[r²SCAN+rVV10] clean (110) surface of molybdenum, reaction Mo(NtBu)2(NMe2)2 → Mo(NtBu)(NMe2)2* + NtBu* (Mo(NtBu)2(NMe2)2 = bis(tert-butylimido)bis(dimethylamido)molybdenum) at a full inhibitor layer of butylphosphonic acid (bound by BuPO3H2 → PC4H10O3* + ½ H2; 5.9 per nm²), supercell area of 1.54 nm² (remark: not checked against measurements; a structure isn't fully relaxed; a surface atom is drawn up, over an unknown barrier; from a constrained structure, not a true saddle; its electronic state is in doubt): apparent barrier (transition state vs. separated reactants) = 7.29 eV, activation barrier relative to the adsorbed state = 7.91 eV, ETS(inhibited) − ETS(uninhibited), each at its best site = 12.12 eV